First-principles data

r²SCAN+SOC predicts that the Sr₃Mg₂Au₃Sn(0 1 0) surface [Amm2] (13.5 Å film) has a density of states within about 0.2 eV of the Fermi level of 0.577 states/eV per atom.
r²SCAN+D3(BJ) gives In₂Ga₂TeSe₂S [Pm] a volume of 27.9 Å³ per atom.
PBEsol predicts that the point defect B_C in Hf₂CN [R3m] (1 in 7) has a density of states within about 0.4 eV of the Fermi level of 0.332 states/eV per atom.
PBEsol predicts that a neutral Si vacancy (next to 3 Mo, 5 Si and 2 Ta) in Ta2MoGe2Si4 [C2] (27-atom cell, from the pure elements) has a formation energy of 2.12 eV.
rev-vdW-DF2 predicts that the CoPt₂Ge₄(0 1 0) surface [C2/m] (8.3 Å film) has a work function of 4.73 eV.
PBEsol predicts that the (110) surface of La2AsSb [P4/mmm] (12.6 Å film) has a surface energy of 0.57 J/m².
HSE12s predicts that SmTl₉Te₆ [I4/m] has a density of states within about 0.4 eV of the Fermi level of 0.418 states/eV per atom, a spin polarisation near the Fermi level of 21.76 % and a largest spin moment on one atom of 5.932 μB.
PBEsol gives a neutral P vacancy in Ti6BP2 [P-62m] (27-atom cell) a density of states within about 0.4 eV of the Fermi level of 0.660 states/eV per atom.
PBEsol+SOC gives a (010)-oriented film of PbS₂ (about 10 Å thick, with Mn for the outermost Pb) a magnetic moment of 1.07 μB per atom.
SevenNet-l3i5 (machine-learned potential) predicts that the Mg₄HfAg₅(1 0 1) surface [P4/mmm] (12.5 Å film) has a surface energy of 0.92 J/m².
r2SCAN predicts that the AuCrTe₂(112̄0) surface [R3̄m] (7.9 Å film) has a mean distance to the nearest neighbour of 2.613 Å, a distance between the film's outermost nuclei of 6.066 Å and a shortest distance between two atoms of 2.567 Å.
HSE06 gives the point defect Va_Ta⁰ in TaSi₃C₄ [Amm2] (32-atom cell, from the pure elements) (remark: doubtful: it includes the strain energy of another functional's geometry) a formation energy of 2.44 eV.
r2SCAN gives the LaPdIn₄(1 1 0) surface [Cmcm] (8.8 Å film) a density of states within about 0.2 eV of the Fermi level of 0.636 states/eV per atom.
PBEsol predicts that a neutral Co vacancy in CoCN2 [P63/mmc] (32-atom cell) has a density of states within about 0.4 eV of the Fermi level of 0.335 states/eV per atom.
LDA gives a sheet of GaAlSeS [P-3m1] (2 layers) an ionization energy of 6.34 eV.
HISS predicts that the Rb₃LuF₆(0 1 0) surface [C2/m] (6.6 Å film) has an ionization energy of 9.05 eV.
PBEsol gives Nb5Pd2 [I4/mmm] a density of states within about 0.2 eV of the Fermi level of 0.894 states/eV per atom.
PBEsol gives the Cd₂Zn₃S₃Se₂(1 0 0) surface [Imm2] (7.9 Å film) an electron affinity of 4.03 eV.
HSE12 predicts that the NaF₃(112̄0) surface [R3̄m] (5.6 Å film) has an electron affinity of 4.76 eV.
BEEF-vdW gives a neutral Ir vacancy (site 2 of 3) in MoIr2Co [Amm2] (32-atom cell, from the pure elements) (remark: doubtful: it includes the strain energy of another functional's geometry) a formation energy of 2.33 eV.
HSE06 predicts that the TiMn₂O₆(101̄0) surface [P3̄1m] (12.4 Å film) (remark: not the ground state) has a magnetic moment of 0.67 μB per atom.
SG4 gives the Hf₄ZrC₅(1 1 0) surface [I4/m] (20.7 Å film) (remark: doubtful: it includes the strain energy of another functional's geometry) a surface energy of 3.00 J/m².
PBEsol predicts that the Ba₂As(1 1 0) surface [Fm3̄m] (10.9 Å film) has a surface energy of 0.47 J/m².
MS-B86bl predicts that the point defect K_Sr (7-fold site) in Sr₄HgPb₂ [R3̄m] (1 in 16) (remark: doubtful: it includes the strain energy of another functional's geometry) has a substitution energy of 1.37 eV.